First-principles data

DFT-PBE gives a neutral Pt vacancy (next to 12 Mn) in tetragonal Pt2Mn5Re (P4/mmm) (32-atom cell) an average outward relaxation of the first-neighbor shell around the defect of -0.020 Å and a maximum atomic displacement in the host lattice of 0.059 Å.
DFT-r2SCAN gives a neutral Ge vacancy (site 2 of 3) in monoclinic ordered Si2.5Ge1.5C (Cm) (30-atom cell) an average outward relaxation of the first-neighbor shell around the defect of -0.302 Å and a maximum atomic displacement in the host lattice of 0.528 Å.